Calculated properties

When ordered Hg<sub>0.25</sub>Cd<sub>0.75</sub>S<sub>0.75</sub>Te<sub>0.25</sub> (space group P3m1) is calculated with TASK, the calculated smallest direct gap is 0.400 eV.